Calculated properties

When Cs3Rb2PuO6 (space group C2/m) is calculated with r2SCAN, the formation energy is -2.1 eV per atom. We ran r²SCAN+U+rVV10 on monoclinic magnesium cobalt chloride (MgCo2Cl6) (space group #12) and found that its mh* (DOS) is 6.0 mₑ, its NV (300 K) is 3.7e+20 per cm³ and its separation of the two highest valence bands in the VBM spin channel is 0.01 eV. We ran r2SCAN on Ta2NbW (space group P4/mmm) and found that its g(EF) is 1.07 per eV per atom. We ran r2SCAN on K3YF7 (space group Cm) and found that its Js is 0.059 T and its spin polarization at the Fermi level is -100 %. When Fe3B7O14 (space group Cc) is calculated with HSE06, the computed Eg is 1.6 eV. We ran r2SCAN on Ba3In2OsO9 (space group Immm) and found that its formation energy is -2.2 eV per atom. We ran r²SCAN+U on orthorhombic thallium cobalt gallium oxide (TlCoGaO4) (space group #74) and found that its volume per atom is 12 Å³/atom. We ran r2SCAN on rhombohedral intermetallic BaAu4In2Al (space group #166) and found that its minimum Au–Al interatomic distance is 2.70 Å, its minimum Au–In interatomic distance is 2.71 Å and its minimum Ba–Au interatomic distance is 3.49 Å. When hexagonal intermetallic PaIrAl (space group #189) is calculated with r2SCAN, the average imaginary part of the interband relative permittivity (800–2500 nm) is 35. We ran r2SCAN on tetragonal intermetallic VW4Cr (space group #123) and found that its number of electrons in occupied 3d states per V atom is 3.9, its occupied V 3d band center relative to the Fermi level is -1.90 eV, its number of electrons in occupied 5d states per W atom is 4.9, its occupied W 5d band center relative to the Fermi level is -2.85 eV, its number of electrons in occupied 3d states per Cr atom is 5.2 and its occupied Cr 3d band center relative to the Fermi level is -2.25 eV. We ran r2SCAN on orthorhombic intermetallic LaAu10Zn2 (space group #69) and found that its number of electrons in occupied 5d states per La atom is 2.1, its occupied La 5d band center relative to the Fermi level is -3.50 eV, its number of electrons in occupied 4f states per La atom is 0.2, its occupied La 4f band center relative to the Fermi level is -2.53 eV, its number of electrons in occupied 5d states per Au atom is 9.7 and its occupied Au 5d band center relative to the Fermi level is -4.57 eV. We ran r2SCAN on the 119Sn Mössbauer spectrum of Cu6Ga6Sn (space group Immm) and found that its isomeric shift of Sn referred to CaSnO3 or SnO2 is 3.22 mm/s, its quadrupole splitting (QS) at the Sn site is 0.20 mm/s, its electric field gradient (EFG) Vzz at tin nuclei is -2.22 ×10²¹ V/m² and its EFG asymmetry parameter η at the Sn site is 0.66. We ran r2SCAN on hexagonal intermetallic Mg3PtIn3 (space group #194) and found that its spectral reflectance R(λ) at 450 nm is 76 %, its spectral reflectance R(λ) at 550 nm is 72 %, its spectral reflectance R(λ) at 633 nm is 71 % and its spectral reflectance R(λ) at 650 nm is 71 %. When tetragonal intermetallic SrAg4Ga2 (space group #136) is calculated with r2SCAN, the interband imaginary permittivity ε″ at 0.5 eV is 71, the interband imaginary permittivity ε″ at 0.75 eV is 55, the interband imaginary permittivity ε″ at 1 eV is 37, the interband imaginary permittivity ε″ at 1.25 eV is 26, the interband imaginary permittivity ε″ at 1.5 eV is 23 and the interband imaginary permittivity ε″ at 2 eV is 16. When orthorhombic scandium silicide (ScSi3) (space group #63) is calculated with r2SCAN, the interband imaginary permittivity ε″ at 0.5 eV is 54, the interband imaginary permittivity ε″ at 0.75 eV is 34, the interband imaginary permittivity ε″ at 1 eV is 28, the interband imaginary permittivity ε″ at 1.25 eV is 26, the interband imaginary permittivity ε″ at 1.5 eV is 24 and the interband imaginary permittivity ε″ at 2 eV is 25. We ran GW (G0W0@HSE06) on Ba2GaGeN (space group P21/m) and found that its computed lowest direct bandgap is 0.98 eV, its QP renormalization factor Z_VBM is 0.75 and its Z(CBM) is 0.76. We ran r²SCAN+U on orthorhombic calcium cobalt oxide (Ca3Co2O7) (space group #36) and found that its shear modulus is 65.9 GPa, its elastic modulus is 172 GPa, its transverse contraction ratio is 0.31, its crystal density is 4.46 g/cm^3, its bulk modulus B is 148 GPa and its AU is 0.37. We ran GW (G0W0@r²SCAN) on orthorhombic magnesium zirconium oxide (MgZr2O5) (space group #63) and found that its computed lowest direct bandgap is 7.01 eV, its QP renormalization factor Z_VBM is 0.77, its Z(CBM) is 0.81, its computed band gap with SOC is 6.89 eV and its computed minimum direct band gap with spin-orbit coupling is 7.01 eV. When recoil-free γ-ray resonance absorption by tin-119 in tetragonal intermetallic Pd2RhSn (space group #123) is calculated with r2SCAN, the isomeric shift of Sn referred to CaSnO3 or SnO2 is 1.56 mm/s, the quadrupole splitting (QS) at the Sn site is -0.31 mm/s, the electric field gradient (EFG) Vzz at tin nuclei is 3.73 ×10²¹ V/m² and the EFG asymmetry parameter η at the Sn site is 0.00. When monoclinic lithium vanadium iodide (LiV2I6) (space group #5) is calculated with r²SCAN+U+rVV10, the formation energy is -0.8 eV per atom. When orthorhombic intermetallic Sr2Rh3 (space group #64) is calculated with r2SCAN, the C44 is 32.7 GPa, the C55 is 41.0 GPa and the C66 is 24.9 GPa. We ran r2SCAN on MnIr2Al8 (space group Immm) and found that its unscreened plasma frequency is 2.74 eV, its rms Fermi velocity ⟨v_F²⟩^(1/2) is 5.64 ×10⁵ m/s, its ρ0 × λ is 40.0 ×10⁻¹⁶ Ω m², its minimum plasma energy ħω_p is 1.50 eV, its largest principal value of ωp is 4.11 eV and its ρλ along the most favorable axis is 19.2 ×10⁻¹⁶ Ω m². We ran r2SCAN on tetragonal intermetallic CaZr2Rh3 (space group #123) and found that its C11 is 187 GPa, its C12 is 94.9 GPa, its C13 is 76.7 GPa, its C33 is 162 GPa, its C44 is 37.3 GPa and its C66 is 46.7 GPa. When HfTiN2 (space group P63/mmc) is calculated with r2SCAN, the minimum Hf–N interatomic distance is 2.19 Å and the minimum Ti–N interatomic distance is 2.21 Å. When cubic bismuth indium sulfide (Bi3In5S12) (space group #230) is calculated with r²SCAN+rVV10, the average QTAIM charge of Bi is 1.47 e, the average QTAIM charge of In is 1.39 e and the average QTAIM charge of S is -0.95 e. When tetragonal intermetallic Mg6Rh2Pt (space group #136) is calculated with r2SCAN, the formation energy is -0.5 eV per atom. We ran r²SCAN+rVV10 on rhombohedral manganese telluride (MnTe2) (space group #166) and found that its number of electrons in occupied 3d states per Mn atom is 5.5, its occupied Mn 3d band center relative to the Fermi level is -3.47 eV, its number of electrons in occupied 5s states per Te atom is 1.9, its occupied Te 5s band center relative to the Fermi level is -11.32 eV, its number of electrons in occupied 5p states per Te atom is 4.4 and its occupied Te 5p band center relative to the Fermi level is -2.91 eV. When tetragonal intermetallic Sr2PdAg3Sn4 (space group #115) is calculated with r2SCAN, the unscreened plasma frequency is 5.05 eV, the rms Fermi velocity ⟨v_F²⟩^(1/2) is 7.31 ×10⁵ m/s, the ρ0 × λ is 14.8 ×10⁻¹⁶ Ω m², the minimum plasma energy ħω_p is 3.35 eV, the largest principal value of ωp is 5.71 eV and the ρλ along the most favorable axis is 11.8 ×10⁻¹⁶ Ω m². When tetragonal Tl4TeCl2 (space group #122) is calculated with r²SCAN+rVV10 shifted to the HSE06 gap, the n(E ⊥ c) at 589 nm is 3.43 and the c-axis refractive index at 589 nm is 3.22. We ran r²SCAN+rVV10 on rhombohedral cesium radium chloride (Cs4RaCl6) (space group #167) and found that its computed minimum direct band gap with spin-orbit coupling is 5.38 eV. When monoclinic holmium bismuth bromide (HoBiBr6) (space group #5) is calculated with r²SCAN+rVV10 (remark: 4f levels left out), the computed lowest direct bandgap is 3.95 eV. We ran r2SCAN on recoil-free γ-ray resonance absorption by ruthenium-99 in tetragonal intermetallic LaRu2Sn2 (space group #139) and found that its Ru isomer shift relative to Ru metal is -0.59 mm/s, its e²qQ for Ru is 0.12 mm/s, its electric field gradient (EFG) Vzz at ruthenium nuclei is 1.60 ×10²¹ V/m² and its EFG asymmetry parameter η at the Ru site is 0.00.